First-principles data

MgZnGeSiN4 (P1) / GGA-PBE / ρ: 4.534 g/cm^3 / mean nearest-neighbour distance: 1.864 Å / unit-cell edge length a: 5.147 Å / unit-cell parameter b: 5.401 Å / c-axis lattice parameter: 6.493 Å / avg. distance from Mg to its 4 NNs: 2.094 Å
L12 PtPd3 / GGA-PBE / ρ: 13.94 g/cm^3 / mean nearest-neighbour distance: 2.788 Å / unit-cell edge length a: 3.943 Å / avg. distance from Pt to its 12 NNs: 2.788 Å / avg. distance from Pd to its 12 NNs: 2.788 Å
HfZrBr4Cl2 (C2/m) / rev-vdW-DF2 / ρ: 4.771 g/cm^3 / mean nearest-neighbour distance: 2.596 Å / unit-cell edge length a: 6.435 Å / unit-cell parameter b: 11.73 Å / c-axis lattice parameter: 6.088 Å / conventional unit-cell parameter β: 90.67 deg
In3Al (Pm-3m) / GGA-PBEsol / ρ: 6.609 g/cm^3 / mean nearest-neighbour distance: 3.207 Å / unit-cell edge length a: 4.536 Å / avg. distance from Al to its 12 NNs: 3.207 Å / avg. distance from In to its 12 NNs: 3.207 Å
AlGaScInO6 (R3) / DFT-LDA / ρ: 5.708 g/cm^3 / mean nearest-neighbour distance: 1.932 Å / unit-cell edge length a: 5.073 Å / c-axis lattice parameter: 13.80 Å / avg. distance from Ga to its 6 NNs: 1.991 Å / avg. distance from Sc to its 6 NNs: 2.096 Å
In3AlP3As (Amm2) / GGA-PBEsol / ρ: 4.544 g/cm^3 / mean nearest-neighbour distance: 2.483 Å / unit-cell edge length a: 4.116 Å / unit-cell parameter b: 8.232 Å / c-axis lattice parameter: 11.63 Å / avg. distance from In to its 4 NNs: 2.553 Å
Cu3S4 (Fd-3m) / r²SCAN / ρ: 4.617 g/cm^3 / mean nearest-neighbour distance: 2.266 Å / unit-cell edge length a: 9.717 Å / avg. distance from Cu to its 4 NNs: 2.316 Å
CuPdSiGe3 (R3m) / GGA-PBE / ρ: 6.571 g/cm^3 / mean nearest-neighbour distance: 2.510 Å / unit-cell edge length a: 4.263 Å / c-axis lattice parameter: 20.04 Å / avg. distance from Si to its 4 NNs: 2.552 Å / avg. distance from Ge to its 4 NNs: 2.585 Å
ZnCdO2 (P-4m2) / GGA-PBEsol / ρ: 6.268 g/cm^3 / mean nearest-neighbour distance: 2.036 Å / avg. distance from Zn to its 4 NNs: 1.985 Å / avg. distance from Cd to its 4 NNs: 2.189 Å
Ni3Tc (Pm-3m) / GGA-PBEsol / ρ: 10.07 g/cm^3 / mean nearest-neighbour distance: 2.519 Å / unit-cell edge length a: 3.562 Å / avg. distance from Tc to its 12 NNs: 2.519 Å / avg. distance from Ni to its 12 NNs: 2.519 Å
KCsF2 (P4/mmm) / r²SCAN / ρ: 3.676 g/cm^3 / mean nearest-neighbour distance: 2.867 Å / avg. distance from Cs to its 6 NNs: 2.873 Å / avg. distance from K to its 6 NNs: 2.873 Å
Bi3Pt2P (P21) / GGA-PBEsol / ρ: 12.75 g/cm^3 / mean nearest-neighbour distance: 2.571 Å / unit-cell edge length a: 6.490 Å / unit-cell parameter b: 6.469 Å / c-axis lattice parameter: 6.517 Å / conventional unit-cell parameter β: 93.94 deg